{"formula": "monoclinic HfO2", "sg": "P21/c, no. 14", "case": "C_O-Va_O pair, charge +1, spin 1/2, on the O site with 4 Hf at a mean 2.20 Å and the O site with 3 Hf at a mean 2.08 Å, about C1 symmetry, nucleus: Hf with 5 O at 2.04 to 2.17 Å and 1 C at 2.16 Å, 2.16 Å from the atom with the most spin", "xc": "r²SCAN on HSE06 geometries", "remark": "this charge is never the stable one", "N↑ − N↓ in the atom's Voronoi cell [electrons]": 0.021}
{"formula": "β-N4Si3", "sg": "P63/m, no. 176", "case": "Ge_N, charge +2, spin 1/2, on the N site with 3 Si at a mean 1.73 Å, about C1 symmetry, nucleus: Si with 3 N at 1.70 to 1.71 Å and 1 Ge at 2.23 Å, 2.23 Å from the atom with the most spin", "xc": "DD-PBE0 on HSE06 geometries", "remark": "this charge is never the stable one", "N↑ − N↓ in the atom's Voronoi cell [electrons]": 0.030}
{"formula": "Si", "case": "In_Si-Fe_i pair, charge +1, spin 2, about Cs symmetry, nucleus: Si with 4 Si at 2.36 to 2.41 Å and 1 Fe at 2.83 Å, 2.83 Å from the atom with the most spin", "xc": "HSE", "N↑ − N↓ in the atom's Voronoi cell [electrons]": 0.016, "integrated s spin density inside the atomic PAW sphere [electrons]": 0.003, "p-orbital spin population in the atom's PAW sphere [electrons]": 0.008, "d-projected spin magnetization within the atom's PAW sphere [electrons]": 0.001}
{"formula": "alpha-quartz O2Si", "sg": "P3221, no. 154", "case": "vanadium on the silicon site, charge -1, spin 1, about C2 symmetry, nucleus: V with 4 O at 1.86 Å, part of the defect and with the most spin", "xc": "r²SCAN on HSE06 geometries", "N↑ − N↓ in the atom's Voronoi cell [electrons]": 1.802}
{"formula": "4H-CSi", "case": "P_Si-Va_Si pair, 4H polytype, charge 0, spin 3/2, on the hexagonal site of Si and the quasi-cubic site of Si, about Cs symmetry, nucleus: Si with 4 C at 1.84 to 1.91 Å, 1.84 Å from the atom with the most spin, mean of 2 alike", "xc": "DD-PBE0 on HSE06 geometries", "N↑ − N↓ in the atom's Voronoi cell [electrons]": 0.012}